First-principles data

When the reaction RhO(Cp)* → Rh(Cp)* + O* on Rh(211) is calculated with harmonic transition-state theory on RPBE//rev-vdW-DF2 (remark: a bond is so stretched that an adsorbate may be little more than its pieces; the barrier may be far too high, as the path may not begin at the reactant's lowest pose), the log₁₀ of the forward rate constant kf (s⁻¹) at 200 °C is 7.8, the log₁₀ of the forward rate constant kf (s⁻¹) at 300 °C is 8.8 and the log₁₀ of the forward rate constant kf (s⁻¹) at 400 °C is 9.4.
We ran RPBE-D3(0) on r2SCAN+rVV10 geometries on a single H₂ molecule on a free-standing nanoporous h-BN monolayer (one N and its three nearest neighbours removed, 6 pore-edge atoms substituted by O) (remark: r2SCAN+rVV10 missed its lab check on the few such cases measured) and found that its E_ads (physisorption, negative = bound) is -0.085 eV.
We ran HSE06 ΔSCF on r2SCAN geometries on an O atom (neighbours Zn at 1.95 Å (which has 4 O), In at 2.07 Å (5 O), In at 2.12 Å (6 O); 2.51 Å from the defect) at interstitial H (charge -1; as H on metal; nearest metals Zn at 1.7 Å, Zn at 1.8 Å, In at 2.2 Å, Zn at 2.5 Å and In at 3.2 Å) in amorphous InGaZnO4 (remark: not checked against measurements; a learned potential made the glass; usually not the lowest form at this charge; without the cell's charged background, about 0.2 eV higher per unit of positive charge) and found that its O 1s BE shift vs. mean O BE of the defect-free film is -0.99 eV.
When B on Te's site in trigonal Te (P3121) is calculated with r2SCAN+rVV10, the net atomic charge of B from Bader analysis, defect charge state -1 is -0.11 e and the net atomic charge of B from Bader analysis, defect charge state -3 is -0.08 e.
We ran r2SCAN-D4//ωB97X-D3(BJ) on the gas-phase dissociative electron attachment e⁻ + Nb(O)Me → NbMe⁻ + O (remark: not checked against measurements; a ground state's spin is unsure) and found that its thermochemical reaction threshold ΔE(0 K) is 7.12 eV.
We ran ωB97X-D3(BJ) on the gas-phase reaction Hf(CH3)2Cp2 + SiH3NHSiH3 → Hf(N(SiH3)2)(CH3)Cp2 + CH4 (second reactant: a molecular model of an imide bridge; surface modeled: silicon nitride) and found that its molar reaction entropy ΔrS at T = 298 K and p = 1 bar is -55.6 J/(mol K) and its change in zero-point energy on reaction is 3.3 kJ/mol.
When an isolated pair of neutral Cr and Re atoms (lowest electronic state found, spin-unrestricted) is calculated with scalar-relativistic r2SCAN, the expectation value of the S² operator with the atoms 0.7 Å apart is 0.89, the expectation value of the S² operator with the atoms 0.8 Å apart is 0.78, the expectation value of the S² operator with the atoms 0.9 Å apart is 0.78, the expectation value of the S² operator with the atoms 1 Å apart is 0.79, the expectation value of the S² operator with the atoms 1.1 Å apart is 0.80 and the expectation value of the S² operator with the atoms 1.2 Å apart is 0.80.
When the etch step (*Si)SiBr3 + HF(g) + H2O(g) → *SiH + H2O(g) + SiBr3F(g) (HF breaking the last Si-Si back bond, with H2O as the proton's relay) on Si(111), with one H on each top Si atom (1.15 nm² cell) is calculated with rev-vdW-DF2//r2SCAN+rVV10 (remark: r2SCAN+rVV10 missed its lab check on barriers; a higher saddle may lie on the way; the saddle covers only a later part of the step; the saddle covers only part of the step), the energy barrier of the back reaction from the adsorbed products is 2.37 eV.
When NaNbO₃ adopting a defect-pyrochlore lattice (stress-free, space group Fd-3m) is calculated with r2SCAN+rVV10 (remark: not checked against measurements; the defect-pyrochlore cell is probably only metastable; the defect-pyrochlore cell's phonons weren't tested), the ⟨Na–X⟩ bond length is 2.615 Å, the effective number of nearest neighbors around Na is 6, the ⟨Nb–X⟩ bond length is 1.975 Å and the effective number of nearest neighbors around Nb is 6.
We ran r2SCAN with HSE06 band edges on Sn on As's site in CuAu-ordered GaAlAs2 (P-4m2) (an ordered alloy) (remark: a further charge may be stable; this method missed its lab check) and found that its upper limit of the stable charge-state range is 0.00 e and its lower end of the stable charge-state range is -1 e.
We ran LAK on r2SCAN geometries on a Ga atom (bonded to 4 O and 1 H; to 4 O without the defect; 1.84 Å from the defect) at interstitial H (charge -1; as H on metal; nearest metals In at 1.8 Å, Ga at 1.8 Å, In at 3.1 Å, Ga at 3.1 Å and In at 3.4 Å) in In-Ga-Zn oxide (amorphous, 3:1:1 metal atomic ratio) (remark: such values missed their lab check; a learned potential made the glass; usually not the lowest form at this charge) and found that its C_Q (e²qQ/h) of ⁷¹Ga is -11.0 MHz.
When the reaction Ti(CH3)(Cp)* → Ti(CH3)* + (Cp)* on Al-terminated Al3Ti(110) is calculated with rev-vdW-DF2 (remark: this method missed its lab check; the saddle has no imaginary mode on a rigid slab; a much lower path may exist; DFT didn't follow the whole path), the activation barrier relative to the adsorbed reactant is 1.83 eV.
We ran scalar-relativistic LDA on an isolated pair of neutral B and Au atoms (lowest electronic state found, relative to the separate atoms) (remark: not checked against measurements) and found that its E_int at R = 0.5 Å is 629.1 eV, its E_int at R = 0.6 Å is 358.0 eV, its E_int at R = 0.7 Å is 208.6 eV, its E_int at R = 0.8 Å is 120.5 eV, its E_int at R = 0.9 Å is 69.82 eV and its E_int at R = 1 Å is 40.16 eV.
When MoH2(cyclo[CCHCHCHCH])Cp adsorbed on Mo(321) is calculated with rev-vdW-DF2 (remark: some starts fell apart, so it may be short-lived), the adsorbate net charge from Bader charge analysis is -2.43 e, the adsorbate-induced work function change, one adsorbate per 1.67 nm² is -0.37 eV and the upper end of the adsorbate's harmonic vibrational spectrum is 3085 1/cm.
When a pair made of a nitrogen-on-arsenic substitution and a gallium vacancy defect in ZB gallium arsenide (charge -3, atom: Ga with 1 N at 1.92 Å and 3 As at 2.51 to 2.53 Å, 1.9 Å from the defect) is calculated with PBEsol ΔSCF on r2SCAN geometries (remark: such values missed their lab check, which had only other elements; one k-point can split like atoms by about 0.3 eV), the binding-energy shift of the Ga 2p photoemission peak from its position in the defect-free material is -0.64 eV.
We ran LDA on r2SCAN+rVV10 geometries on Y dopant on the Hf site at the 180° (010) domain wall in orthorhombic Pca2_1 HfO₂ (with the tetragonal pattern reversed and the polar layers in register, which is locally Pbca, charge -1, defect at (0, 0, 0) of the non-polar parent's cell, one defect per 53 Å² of wall, wall moving with oxygen staying in its cation tetrahedron) (remark: not checked against measurements; uncorrected for its images' field, which can attract the wall) and found that its Eb (wall step through the defect, easier direction) is 1.794 eV, its Eb (wall step through the defect, harder direction) is 1.839 eV, its largest overall uphill energy for the domain wall to get past the defect, easier of the two directions is 2.164 eV and its overall DW propagation barrier across the defect site (harder direction) is 2.197 eV.
We ran ωB97X-D3(BJ) on gaseous PbH4⁻ (doublet, anion of: lead tetrahydride) (remark: the ion is at best metastable) and found that its length of the shortest bond between central Pb and ligand H is 1.834 Å, its longest Pb(center)–H(ligand) distance is 2.012 Å, its smallest ∠(H–Pb–H) is 97 ° and its largest hydrogen–lead–hydrogen bond angle is 158 °.
When the initial uptake of MoCl5 after the inhibitor p-toluidine (100 Pa; a layer with a one-molecule gap in each cell wherever it stays) on bare W(110) versus amorphous Si3N4 with 4.3 NH2 and 4.3 NH per nm² (precursor at 10 Pa) is calculated with transition-state theory on r2SCAN+rVV10 (no better than guessing on published processes) (remark: this method missed its lab check on sticking probabilities; first steps on ideal surfaces, not a film's selectivity; one patch of a glass that a learned potential made; the slab has a lower form; this approach missed its lab check on selectivity; uptake on Si3N4 may be too high; uptake on W(110) may be too high), the log10 of the relative uptake rate on W(110) versus Si₃N₄ at 250 °C is 0.0, the log10 of the relative uptake rate on W(110) versus Si₃N₄ at 400 °C is 0.1 and the log10 of the relative uptake rate on W(110) versus Si₃N₄ at 550 °C is 0.5.
When polar orthorhombic Hf₀.₅Zr₀.₅O₂ whose cation sites are 3.12% La and 3.12% Y, with 1.56% of the O sites vacant to compensate (σ = 0, one Hf₁₅Zr₁₅LaYO₆₃ SQS supercell, coherent polarization reversal with polar/spacer layer exchange) is calculated with DFT-PBEsol (remark: not checked against measurements; another path to the same state is lower), the polarisation switching barrier is 94.8 meV per formula unit.
We ran transition-state theory on ωB97M-V//PBE0-D3(BJ) on the gas-phase reaction GeMe3(iBu) → GeHMe3 + Me2C=CH2 (remark: not checked against measurements) and found that its log10[k∞(200 °C)/s⁻¹] is -26.7, its log10[k∞(300 °C)/s⁻¹] is -19.7 and its log10[k∞(400 °C)/s⁻¹] is -14.8.
We ran HSE06 on r2SCAN geometries on a Zn atom (neighbours O at 1.93, 1.94, 2.05 and 2.38 Å; nearest metal In at 3.01 Å; 1.83 Å from the defect) at an O vacancy (charge +1; the missing O was bonded to 1 In and 3 Zn; nearest metals Zn at 1.8 Å, In at 2.0 Å, Zn at 2.5 Å, Zn at 2.8 Å and Zn at 3.7 Å) in In-Ga-Zn oxide (amorphous, 5:1:6 metal atomic ratio) (remark: not checked against measurements; a learned potential made the glass; it may ionize in a larger cell; the isotropic part lacks core polarization; this form is never the stable one in HSE06) and found that its ⁶⁷Zn Fermi contact coupling constant is 93.0 MHz, its smallest-magnitude principal component of the zinc-67 hyperfine interaction is 87.0 MHz, its ⁶⁷Zn hyperfine coupling Ayy (intermediate-magnitude principal value) is 88.0 MHz and its ⁶⁷Zn hyperfine coupling Azz (largest-magnitude principal value) is 106 MHz.
When a single Ti adatom on Ir(111) is calculated with r2SCAN+rVV10, the shortest distance to an Ir atom at the most stable adsorption site is 2.37 Å, the elevation above the unadsorbed surface's outermost atom at the energetically lowest site is 1.79 Å, the Bader charge q in the most favorable site is 1.34 e, the adatom spin moment magnitude (Hirshfeld) at the preferred adsorption site is 0.00 Bohr magnetons and the hcp−fcc hollow-site energy difference is -0.263 eV.
When Al randomly substituted for Sc in scandium trialuminide (Pm3̄m) (2.9 defects per 100 lattice sites, i.e. 12% of the Sc sublattice) is calculated with DFT-PBEsol, the minimum Sc–Sc nearest-neighbor distance is 3.98 Å, the minimum Sc–Al nearest-neighbor distance is 2.83 Å and the minimum Al–Al nearest-neighbor distance is 2.81 Å.
We ran DFT-r2SCAN on wurtzite Al0.67Sc0.33N with Y on 16.7% of the cation sites ((0001) film at +1% biaxial strain, one quasi-random Al24Sc16Y8N48 cell, single domain) (remark: not checked against measurements) and found that its elastic modulus C11 is 250 GPa, its elastic modulus C12 is 141 GPa, its elastic modulus C13 is 124 GPa, its elastic modulus C33 is 158 GPa and its elastic modulus C44 is 102 GPa.
We ran HISS on interstitial O in amorphous In-Zn-O with an In/Zn atomic ratio of 2/1 (site whose q = 0 relaxed structure is a peroxide, In–O distances 2.20 and 2.26 Å to one O and 2.18, 2.26 and 2.31 Å to its partner) (remark: a learned potential made the glass; not checked against measurements, and a related check on crystals missed; a single hole may be bound too weakly; one site in one model) and found that its effective U parameter (correlation energy) is -0.65 eV.
When an O atom (of a hydroxyl; neighbours In at 2.16 Å (which has 6 O), In at 2.45 Å (6 O); H at 0.970 Å; 0.97 Å from the defect) at interstitial H (charge +1; as a hydroxyl; nearest metals In at 2.5 Å, In at 2.7 Å, Ga at 3.0 Å, In at 3.2 Å and In at 3.3 Å) in In-Ga-Zn oxide (amorphous, 1:4:1 metal atomic ratio) is calculated with LAK on r2SCAN geometries (remark: such values missed their lab check; a learned potential made the glass; the sign means little, as η is near 1), the C_Q(¹⁷O) is -6.61 MHz and the electric field gradient asymmetry parameter is 0.94.
When the Σ35 (513)[11-2] symmetric tilt grain boundary in rock-salt TiC is calculated with DFT-r2SCAN, the minimum C-C distance is 1.40 Å, the smallest distance between an carbon atom and any titanium atom is 1.99 Å and the minimum Ti-Ti distance is 2.80 Å.
When NiCl₂* → NiCl* + Cl* on Al/Ni-terminated NiAl(110) is calculated with rev-vdW-DF2, the stretched Ni-Cl bond length in the TS geometry (bond breaking) is 2.93 Å, the magnitude of the imaginary frequency at the transition state in the rigid-slab approximation is 19 1/cm, the net Bader charge on the adsorbate in the activated complex is -1.75 e and the ZPE correction to the forward barrier is -0.01 eV.
We ran PBE0-D3(BJ) on the gas-phase reaction SiCl3(NMe2) → SiHCl3 + MeN=CH2 (remark: not checked against measurements) and found that its heat of reaction at 298 K (ΔH, negative if exothermic) is 176.6 kJ/mol and its ΔS of reaction at T = 298 K and p = 1 bar is 162 J/(mol K).
We ran DFT-HSE06 on N on O's site next to a vacancy of Ga in β-Ga2O3 (C2/m) (charge +3, spin 1/2, on the Ga site with 4 O at a mean 1.84 Å and the O site with 3 Ga at a mean 1.91 Å, about Cs symmetry) and found that its total spin-up minus spin-down population of the Ga atoms is 0.02 electrons, its total spin-up minus spin-down population of the N atoms is 0.49 electrons and its total spin-up minus spin-down population of the O atoms is 0.49 electrons.
When H2 adsorbed on a full inhibitor layer of aniline (bound by aniline → C6H6N* + ½ H2; 2.0 per nm²) on bare W(110) (1.48 nm² cell) is calculated with r2SCAN+rVV10 (remark: includes a rearrangement of the surface; the adsorbed molecule has a nearly broken bond), the change in the surface-normal dipole moment per cell on adsorption, positive if its positive end is on the vacuum side is -0.11 e Å, the work function change ΔΦ on adsorption is 0.14 eV, the adsorption-energy ZPE correction is 0.11 eV and the entropy change on adsorption (harmonic approximation, 250 °C, 1 bar) is -121 J/(mol K).
When the gas-phase reaction WCl5 + cyclo[NHSiH2NHSiH2] → W(cyclo[NSiH2NHSiH2])Cl4 + HCl (second reactant: a molecular model of a silazane ring of two Si; surface modeled: silicon nitride) is calculated with r2SCAN-D4//ωB97X-D3(BJ) (remark: not checked against measurements; a structure keeps a stray imaginary mode; strong spin-orbit coupling is left out), the ΔH‡(298 K) relative to separated reactants on the doublet surface is -19.5 kJ/mol.